Within r²SCAN, the Mg_In-S_P complex in ZB indium(III) phosphide (charge 0) is found to have a mean Bader charge per atom for 3 P atoms lying 3.2 Å from the defect center of -1.06 e, a mean Bader charge per atom for 3 In atoms lying 3.3 Å from the defect center of 0.88 e, a mean Bader charge per atom for 6 In atoms lying 4.4 Å from the defect center of 0.82 e and a mean Bader charge per atom for 2 P atoms lying 5.2 Å from the defect center of -0.82 e.